Calculated properties

rock-salt TiN (space group Fm-3m)
functional: anisotropic Eliashberg theory in r2SCAN
anisotropic Eliashberg Tc with the r2SCAN functional (incl. SOC correction, if any): 12.1 K

Dy2Pd2In (space group P4/mbm, tetragonal)
functional: anisotropic Eliashberg theory in r2SCAN
anisotropic Eliashberg Tc with the r2SCAN functional (incl. SOC correction, if any): 0.2 K

Ti3C2As (space group P63/mmc, hexagonal)
functional: anisotropic Eliashberg theory in r2SCAN
anisotropic Eliashberg Tc with the r2SCAN functional (incl. SOC correction, if any): 13.8 K

RhSi2 (space group Fm-3m, cubic)
functional: anisotropic Eliashberg theory in r2SCAN
anisotropic Eliashberg Tc with the r2SCAN functional (incl. SOC correction, if any): 6.9 K

YO (space group R-3m)
functional: anisotropic Eliashberg theory in r2SCAN
anisotropic Eliashberg Tc with the r2SCAN functional (incl. SOC correction, if any): 0.0 K

Nb2Ru6B (space group Fm-3m, cubic)
functional: anisotropic Eliashberg theory in r2SCAN
anisotropic Eliashberg Tc with the r2SCAN functional (incl. SOC correction, if any): 1.2 K

YMo2Al4 (space group I4/mmm, tetragonal)
functional: anisotropic Eliashberg theory in r2SCAN
anisotropic Eliashberg Tc with the r2SCAN functional (incl. SOC correction, if any): 0.0 K

antiperovskite La3InO (space group Pm-3m)
functional: anisotropic Eliashberg theory in r2SCAN
anisotropic Eliashberg Tc with the r2SCAN functional (incl. SOC correction, if any): 0.0 K